Computed values

Compound & Space group & Theory & Remark & Mixing enthalpy with respect to Pmn21 Ag$_2$FeSnSe$_4$ and Pmn21 Ag$_2$FeSnS$_4$ [meV/atom] \\
\hline
Ag$_2$FeS$_3$SeSn & Pmn2$_1$, no. 31 & TM & not the ground state; doubtful: it includes the strain energy of another functional's geometry & 1.769 \\